| crystal | functional | remark | energy at the step's foot relative to the terrace [eV] |
|---|---|---|---|
| single Sn adatom at a densely packed step edge of Pt(100) | RPBE | - | -0.027 |
| single Ir adatom at a densely packed step edge of Ag(100) | RPBE | the adatom is metastable, as it's lower once it enters or rearranges the surface | -0.346 |
| single Al adatom at an Ge-substituted B-type step of Al(111), with every second edge atom replaced by Ge | RPBE | the adatom is metastable, as it's lower once it enters or rearranges the surface; the added element's arrangement is assumed | -0.451 |
| a single Zn adatom at a B step (with a triangular microfacet) of Ir(111) | r²SCAN+rVV10 | the program warned about an electronic state | -0.763 |